Simulation summary

Pca2₁ ZrO₂ with 3.12% Be on cation sites, compensated by vacancies on 1.56% of O sites, unstressed, one Zr₃₁BeO₆₃ SQS, uniform polarization inversion, polar → tetragonal → reversed polar by PBEsol (remark: not checked against measurements) => energy barrier for polarization reversal 20.9 meV per formula unit, reaction energy of polarization switching, E_final − E_initial, without dopant rearrangement 3.4 meV per formula unit, ferroelectric polarization P_s along c, half of the total reversal 2P_s 49.7 μC/cm2
amorphous multicomponent oxide with In, Ga and Zn cations in a mole ratio of 2:1:3, In atom (bonded to 7 O; to 6 O without the defect; 3.96 Å from the defect) at interstitial H (charge -1; as a hydroxyl; nearest metals Zn at 2.4 Å, Ga at 2.5 Å, In at 2.7 Å, In at 2.7 Å and In at 2.7 Å) by r²SCAN (remark: not checked against measurements; a learned potential made the glass; metals trap two of the electrons, and in HSE06 such forms are almost never as stable as charge +1; includes a lasting rearrangement of the glass; without the cell's charged background, about 0.2 eV higher per unit of positive charge; with the core hole its sign may differ) => In 1s binding energy shift in the initial-state approximation, relative to the In mean in the pristine film -0.06 eV, initial-state contribution to the In 1s binding energy shift, referenced to the same atom with no defect present -0.12 eV
4H-CSi, Va_C-Va_C associate, 4H polytype, charge -1, spin 1/2, on the quasi-cubic site of C and the quasi-cubic site of C, about C1 symmetry, nucleus: C with 4 Si at 1.86 to 1.89 Å, 4.79 Å from the atom with the most spin by DD-PBE0 on HSE06 geometries => isotropic ¹³C hyperfine coupling constant 21.0 MHz, axial component b of the carbon-13 hyperfine tensor (A∥ = a + 2b) 2.59 MHz, atomic spin population (Voronoi partitioning) 0.030 electrons
the gas-phase abstraction SiH4 + OH → SiH3 + H2O by CCSD(T)//ωB97X-D3(BJ) => ΔH_rxn at 298 K -111.0 kJ/mol